Computed values

Cr8Ga4CN3 (space group P63/mmc) was studied in r2SCAN, where its modulus of rigidity equals 104 GPa and its E-modulus equals 251 GPa.
TiMo2Te4 (space group C2/m) was studied in r2SCAN+rVV10, where its modulus of rigidity equals 45 GPa and its E-modulus equals 111 GPa.